{"formula": "Zr3TaNi2 intermetallic", "sg": "Fmm2", "xc": "r²SCAN", "density of states within about 0.2 eV of the Fermi level [states/eV per atom]": 0.873, "Drude plasma energy (mean over directions) [eV]": 2.975, "resistivity times mean free path, ρλ (mean over directions) [10⁻¹⁶ Ω m²]": 16.18}
{"formula": "Si2CGe", "sg": "Pmn21", "xc": "LDA", "density of states within about 0.2 eV of the Fermi level [states/eV per atom]": 0.157}
{"formula": "Mn2CoZn intermetallic", "sg": "P4mm", "xc": "PBEsol+SOC", "density of states within about 0.2 eV of the Fermi level [states/eV per atom]": 1.098, "largest spin moment on one atom [μB]": 3.272, "largest orbital moment on one atom, in size [μB]": 0.040}
{"formula": "La2LiCuSi2", "sg": "P-6m2", "xc": "r²SCAN", "density of states within about 0.2 eV of the Fermi level [states/eV per atom]": 0.147}
{"formula": "CdSnZn2Te4 (cadmium tin zinc telluride)", "sg": "C2/m", "case": "(010)-plane biaxial strain: +2%", "xc": "r2SCAN+SOC", "density of states within about 0.2 eV of the Fermi level [states/eV per atom]": 0.151}
{"formula": "MgSn2HgS4 (magnesium tin mercury sulfide)", "sg": "P2/m", "xc": "GGA-PBEsol", "density of states within about 0.2 eV of the Fermi level [states/eV per atom]": 0.200, "shear modulus (Hill average) [GPa]": 19.71, "Young's modulus (Hill average) [GPa]": 53.97, "Poisson's ratio (Hill average)": 0.369, "longitudinal speed of sound in a polycrystal [km/s]": 4.073, "transverse speed of sound in a polycrystal [km/s]": 1.854}
{"formula": "MgTiRuIr intermetallic", "sg": "F-43m", "case": "(111)-plane biaxial strain: +1%", "xc": "r2SCAN+rVV10", "density of states within about 0.2 eV of the Fermi level [states/eV per atom]": 0.659, "mean Fermi velocity [10⁵ m/s]": 4.666, "energy relative to the unstrained cell [meV/atom]": 2.983, "mean in-plane stress, positive in tension [GPa]": 3.325}
{"formula": "YGeS", "sg": "P4/nmm", "xc": "rev-vdW-DF2+U+SOC", "density of states within about 0.2 eV of the Fermi level [states/eV per atom]": 0.338}
{"formula": "Cu2InMnSe4 (copper indium manganese selenide)", "sg": "I-42m", "xc": "HSE12", "density of states within about 0.2 eV of the Fermi level [states/eV per atom]": 0.297, "spin polarisation near the Fermi level [%]": 99.69, "largest spin moment on one atom [μB]": 4.488}
{"formula": "Mg2InN (magnesium indium nitride)", "sg": "R-3m", "xc": "r2SCAN+SOC", "density of states within about 0.2 eV of the Fermi level [states/eV per atom]": 0.242, "mean Fermi velocity [10⁵ m/s]": 5.637}
{"formula": "HfTi3Mo2Pt2 intermetallic", "sg": "I4mm", "xc": "r2SCAN+SOC", "density of states within about 0.2 eV of the Fermi level [states/eV per atom]": 0.642}
{"formula": "VPt2", "sg": "I4/mmm", "xc": "r²SCAN", "density of states within about 0.2 eV of the Fermi level [states/eV per atom]": 0.592, "mean Fermi velocity [10⁵ m/s]": 3.630}
{"formula": "ruthenium monoboride", "sg": "Immm", "xc": "LDA", "density of states within about 0.2 eV of the Fermi level [states/eV per atom]": 0.310, "mean Fermi velocity [10⁵ m/s]": 6.149}
{"formula": "WMoSi2C4", "sg": "P3m1", "xc": "r²SCAN", "density of states within about 0.2 eV of the Fermi level [states/eV per atom]": 0.374}
{"formula": "ZrNbAl6 intermetallic", "sg": "Cmmm", "xc": "LAK", "density of states within about 0.2 eV of the Fermi level [states/eV per atom]": 0.245}
{"formula": "Ti5Ga intermetallic", "sg": "Cmmm", "xc": "LDA", "density of states within about 0.2 eV of the Fermi level [states/eV per atom]": 1.275}